First-principles data

DFT (LDA) run on ordered Li₃Sb₀.₂₅As₀.₇₅ [Pm3̄m, No. 221] (remark: doubtful: it includes the strain energy of another functional's geometry) finished: mixing energy relative to Li₃Sb and Li₃As in the Fm3̄m structure = 9.065 meV/atom
RPA@r²SCAN run on Li6SbAs [P4/mmm] (remark: doubtful: it includes the strain energy of another functional's geometry) finished: mixing energy relative to Li₃Sb and Li₃As in the Fm3̄m structure = 11.04 meV/atom